Simulation summary

Ba₃Nb₂HfO₉ in P-3m1 was studied in SevenNet-0 (machine-learned potential), where its E_form equals -2.99 eV/atom.